DFT results

| crystal | case | theory | remark | ¹⁷O quadrupole coupling constant (C_Q) [MHz] | η<sub>Q</sub> |
|---|---|---|---|---|---|
| amorphous InGaZnO<sub>4</sub> generated with a cooling rate of 3 K/ps | O atom (bonded to 1 In, 1 Ga and 1 Zn; 3.48 Å from the defect) at interstitial H (charge +1; as a hydroxyl; nearest metals Zn at 2.4 Å, In at 2.7 Å, Zn at 2.9 Å, Ga at 3.0 Å and Zn at 3.0 Å) | r²SCAN | such values missed their lab check; a learned potential made the glass; includes a lasting rearrangement of the glass | 5.17 | 0.04 |